DFT results

Pb₃Sn₂S₃Se₂ [R3m, no. 160] by DFT (r2SCAN) (remark: doubtful: the gap is so narrow that the bands may be inverted) => hole conductivity effective mass (directional harmonic mean) 0.085 m0
Bi₄S₃OCl₄ [P3m1, no. 156] by r2SCAN+rVV10 => hole conductivity effective mass (directional harmonic mean) 0.781 m0, modulus of rigidity (Hill average) 11.05 GPa, polycrystalline Young's modulus (Hill) 28.75 GPa, elastic tensor component C11 66.52 GPa, elastic tensor component C12 27.86 GPa
Ca₂TeH₂ [I4/mmm, no. 139] by DFT-PBEsol => hole conductivity effective mass (directional harmonic mean) 0.490 m0, modulus of rigidity (Hill average) 29.65 GPa, polycrystalline Young's modulus (Hill) 73.22 GPa, elastic tensor component C11 114.4 GPa, elastic tensor component C12 15.47 GPa
Ba₂LiAgP₂ (barium lithium silver phosphide) [C2/m, no. 12] by r2SCAN+rVV10 => hole conductivity effective mass (directional harmonic mean) 0.257 m0, ΔH_mix relative to BaAgP (P63/mmc) and BaLiP (P63/mmc) 0.339 meV per atom